Computed values

AgZnGaS3 (Cm) was studied in DFT-r2SCAN, where its mean linear CTE at 300 K equals 7.5 ppm/°C, its mean coefficient of linear thermal expansion from 300 to 1000 K equals 8.3 ppm/°C, its α_L (full QHA, 300 K) equals 7.7 ppm/°C, its Grüneisen parameter γ at 300 K equals 0.87, its rate of pressure rise with temperature at constant volume at 300 K equals 1.6 MPa/K and its zero-point lattice expansion ΔV/V equals 0.51 % of volume.

ordered In0.5Ga0.5O (R-3m) was studied in DFT-r2SCAN, where its phonon free energy at 50 K equals 58 meV/atom, its phonon free energy at 100 K equals 56 meV/atom, its phonon free energy at 200 K equals 45 meV/atom, its phonon free energy at 298 K equals 26 meV/atom, its phonon free energy at 600 K equals -69 meV/atom and its phonon free energy at 1000 K equals -253 meV/atom.

MgSbAsO6 (P-31c) was studied in DFT-r2SCAN, where its Fröhlich polaron constant α of conduction electrons equals 1.50, its e⁻ polaron binding energy equals 117 meV, its polaron-renormalized electron effective mass equals 0.47 m0 and its mean energy of the longitudinal polar phonons equals 77 meV.

Within DFT-r2SCAN, LiSr3TaO6 (R-3c) is found to have an RMS displacement per Cartesian direction of Li atoms at 0 K of 11.8 pm, an RMS displacement per Cartesian direction of Li atoms at 300 K of 22.1 pm, an RMS displacement per Cartesian direction of O atoms at 0 K of 6.3 pm, an RMS displacement per Cartesian direction of O atoms at 300 K of 10.5 pm, an RMS displacement per Cartesian direction of Sr atoms at 0 K of 3.9 pm and an RMS displacement per Cartesian direction of Sr atoms at 300 K of 7.9 pm.

Within r2SCAN with spin–orbit coupling, p-type transport in LaInTeO6 (P312) is found to have an absolute Seebeck coefficient S(T = 600 K) at doping level N = 1e+18 cm⁻³ of 843 uV/K, an absolute Seebeck coefficient S(T = 600 K) at doping level N = 1e+19 cm⁻³ of 644 uV/K, an absolute Seebeck coefficient S(T = 600 K) at doping level N = 1e+20 cm⁻³ of 446 uV/K and an absolute Seebeck coefficient S(T = 600 K) at doping level N = 1e+21 cm⁻³ of 249 uV/K.

CaVSiO5 (C2/c) was studied in r2SCAN+U, where its mean atomic volume equals 11.2 Å^3/atom.

Within r2SCAN+U, Ba4FeTi2O10 (Cmce) (at 600 K) is found to have a median heat-carrier MFP of 5.1 nm, a median v_g of heat-carrying phonons of 2.5 km/s and a median τ of heat-carrying phonons of 2.3 ps.

Y 3d5/2 in tetragonal yttrium oxide fluoride was studied in DFT-HSE06, where its electron binding energy with the valence band edge E_v taken as zero equals 153.66 eV.

ErZnAsO (P4/nmm) was studied in r2SCAN with spin–orbit coupling, where its thermopower of the undoped material at 900 K assuming DOS-proportional scattering equals 603 uV/K.

ZnNiGaO4 (C2/c) was studied in r2SCAN+U, where its energy above hull (E_hull) equals 2 meV/atom and its theoretical density equals 6.06 g/cm^3.

Within r2SCAN+rVV10, ordered Rb1.5K0.5TlCl3 (C2/m) is found to have a phonon free energy at 50 K of 15 meV/atom, a phonon free energy at 100 K of 6 meV/atom, a phonon free energy at 200 K of -27 meV/atom, a phonon free energy at 298 K of -71 meV/atom, a phonon free energy at 600 K of -253 meV/atom and a phonon free energy at 1000 K of -554 meV/atom.

Within r2SCAN and r2SCAN+rVV10, ordered Mg0.25Hg0.25Zn0.5Se (I-42m) is found to have a low-frequency dielectric constant of 10.7.

P-type transport in pyrochlore bismuth tin oxide was studied in HSE06 with spin–orbit coupling, where its absolute Seebeck coefficient S(T = 600 K) at doping level N = 1e+18 cm⁻³ equals 835 uV/K, its absolute Seebeck coefficient S(T = 600 K) at doping level N = 1e+19 cm⁻³ equals 637 uV/K, its absolute Seebeck coefficient S(T = 600 K) at doping level N = 1e+20 cm⁻³ equals 438 uV/K and its absolute Seebeck coefficient S(T = 600 K) at doping level N = 1e+21 cm⁻³ equals 236 uV/K.

Within DFT-r2SCAN, Al2WO6 (P-31m) (at 300 K) is found to have a frequency at which the normalised accumulated lattice thermal conductivity reaches 50% of 111 cm-1 and a frequency at which the normalised accumulated lattice thermal conductivity reaches 90% of 358 cm-1.

Conduction-band electrons in indium orthotantalate (InTaO4) (Cmmm) was studied in r2SCAN with spin–orbit coupling, where its absolute Seebeck coefficient S(T = 300 K) at doping level N = 1e+18 cm⁻³ equals -468 uV/K, its absolute Seebeck coefficient S(T = 300 K) at doping level N = 1e+19 cm⁻³ equals -274 uV/K, its absolute Seebeck coefficient S(T = 300 K) at doping level N = 1e+20 cm⁻³ equals -110 uV/K and its absolute Seebeck coefficient S(T = 300 K) at doping level N = 1e+21 cm⁻³ equals -43 uV/K.

YRuO3 (Pnma) was studied in PBEsol+U, where its position of the strongest infrared absorption band equals 582 cm-1, its infrared intensity I_IR of the strongest IR-active phonon equals 769 km/mol, its infrared intensity sum equals 3745 km/mol and its maximum polar-mode LO frequency ω_LO equals 676 cm-1.

Zn3CrN4 (Pmn2_1) was studied in DFT-r2SCAN, where its √⟨u_a²⟩ of N at 298 K equals 0.073 Å, its √⟨u_b²⟩ of N at 298 K equals 0.073 Å and its u_rms,∥c(N, 298 K) equals 0.072 Å.

Ta4Rh5Sb5 (I-4) (at 600 K) was studied in DFT-r2SCAN, where its κ_L,a equals 5.7 W m-1 K-1, its lattice thermal conductivity along the b axis equals 5.7 W m-1 K-1 and its κ_ph ∥ c equals 5.9 W m-1 K-1.

Ba3Se4I2 (C2/c) was studied in r2SCAN+rVV10, where its Ba RMS displacement per axis at 298 K equals 0.130 Å, its Se RMS displacement per axis at 298 K equals 0.129 Å and its I RMS displacement per axis at 298 K equals 0.153 Å.

ordered Mg0.2Cd0.8S (R3m) was studied in r2SCAN+rVV10, where its highest lattice vibrational frequency equals 394 cm-1, its maximum ω_LO(Γ) equals 394 cm-1, its first moment of the normalized phonon density of states equals 190 cm-1, its T_D derived from the average phonon frequency equals 364 K, its largest frequency gap in the phonon band structure equals 0 cm-1 and its E_ZPE equals 35.3 meV/atom.

Holes in BaSrZnP2 (Cmc21) was studied in r2SCAN with spin–orbit coupling (remark: The undoped crystal's own electrons and holes change the coefficient by 10 μV/K or more up to 10¹⁸ per cm³ at 900 K, and the second set's often at heavier doping and lower temperature too. Those values hang on the gap, and on giving electrons and holes the same relaxation time. r2SCAN usually makes a gap too narrow. HSE06 gives these bands a gap of 1.28 eV), where its maximum PF/τ at 300 K equals 7.5 ×10¹⁰ W/(m K² s), its maximum PF/τ at 600 K equals 22 ×10¹⁰ W/(m K² s) and its maximum PF/τ at 900 K equals 35 ×10¹⁰ W/(m K² s).

Cd3BeS4 (P-43m) (at 600 K) was studied in DFT-r2SCAN, where its frequency at which the normalised accumulated lattice thermal conductivity reaches 50% equals 36 cm-1 and its frequency at which the normalised accumulated lattice thermal conductivity reaches 90% equals 84 cm-1.

Sr3WO6 (R-3) was studied in DFT-r2SCAN, where its low-frequency dielectric constant equals 12.9.

K2AgAuTe2 (P-6m2) was studied in r2SCAN+rVV10, where its K RMS displacement per axis at 298 K equals 0.145 Å, its Ag RMS displacement per axis at 298 K equals 0.144 Å, its Au RMS displacement per axis at 298 K equals 0.135 Å and its Te RMS displacement per axis at 298 K equals 0.128 Å.

Li2SeO4·H2O (P2_1) was studied in DFT-r2SCAN, where its shortest H–O distance equals 0.97 Å, its shortest Se–O distance equals 1.64 Å and its shortest Li–O distance equals 1.92 Å.

Conduction-band electrons in ordered In0.5Al0.5Se (I4/mcm) was studied in r2SCAN with spin–orbit coupling (remark: The undoped crystal's own electrons and holes change the coefficient by 10 μV/K or more up to 10²⁰ per cm³ at 300 K, up to 10²⁰ at 600 K and up to 10²⁰ at 900 K, and the second set's often at heavier doping and lower temperature too. Those values, of which some even have their sign reversed, hang on the overlap, and on giving electrons and holes the same relaxation time. r2SCAN can close a real gap. HSE06 gives these bands no gap), where its absolute Seebeck coefficient S(T = 900 K) at doping level N = 1e+18 cm⁻³ equals 1 uV/K, its absolute Seebeck coefficient S(T = 900 K) at doping level N = 1e+19 cm⁻³ equals 0 uV/K, its absolute Seebeck coefficient S(T = 900 K) at doping level N = 1e+20 cm⁻³ equals -11 uV/K and its absolute Seebeck coefficient S(T = 900 K) at doping level N = 1e+21 cm⁻³ equals -20 uV/K.

Within r2SCAN with spin–orbit coupling, p-type transport in In2GaAs3 (I-4m2) (remark: The undoped crystal's own electrons and holes change the coefficient by 10 μV/K or more up to 10¹⁹ per cm³ at 600 K and up to 10¹⁹ at 900 K, and the second set's often at heavier doping and lower temperature too. Those values, of which some even have their sign reversed, hang on the gap, and on giving electrons and holes the same relaxation time. r2SCAN usually makes a gap too narrow. HSE06 gives these bands a gap of 0.49 eV) is found to have an absolute Seebeck coefficient S(T = 300 K) at doping level N = 1e+18 cm⁻³ of 391 uV/K, an absolute Seebeck coefficient S(T = 300 K) at doping level N = 1e+19 cm⁻³ of 233 uV/K, an absolute Seebeck coefficient S(T = 300 K) at doping level N = 1e+20 cm⁻³ of 102 uV/K and an absolute Seebeck coefficient S(T = 300 K) at doping level N = 1e+21 cm⁻³ of 41 uV/K.

Ca4SmO(BO3)3 (Cm) was studied in DFT-r2SCAN, where its maximum e_33 over all directions equals 1.10 C/m², its longitudinal d_max equals 11.7 pC/N, its maximum shear piezoelectric charge constant equals 24.6 pC/N, its absolute hydrostatic piezoelectric constant d_h equals 3.0 pC/N, its largest longitudinal piezoelectric voltage constant equals 99.4 mV m/N and its max. coupling kt² equals 6.7 %.

Within HSE06 with spin–orbit coupling, conduction-band electrons in RbZn4P3 (P4/mmm) is found to have an absolute Seebeck coefficient S(T = 300 K) at doping level N = 1e+18 cm⁻³ of -414 uV/K, an absolute Seebeck coefficient S(T = 300 K) at doping level N = 1e+19 cm⁻³ of -218 uV/K and an absolute Seebeck coefficient S(T = 300 K) at doping level N = 1e+20 cm⁻³ of -49 uV/K.

Within DFT-r2SCAN, Ti2Sn (P63/mmc) (at 300 K) is found to have a median speed of the phonons responsible for heat conduction along the hardest heat-flow direction of 2.1 km/s and a median relaxation time of heat-carrying phonons along the lowest-κ direction of 18 ps.

InCrCl6 (C2) (at 300 K) was studied in r2SCAN+U+rVV10, where its median group speed of heat-carrying modes in the direction of best heat conduction equals 2.0 km/s and its median lifetime of heat-carrying phonons along the direction of highest thermal conductivity equals 15 ps.

Mg3MoO6 (R-3) was studied in DFT-r2SCAN, where its mean onsite force constant of the magnesium atoms equals 150 N/m, its mean onsite force constant of the molybdenum atoms equals 581 N/m and its mean onsite force constant of the oxygen atoms equals 222 N/m.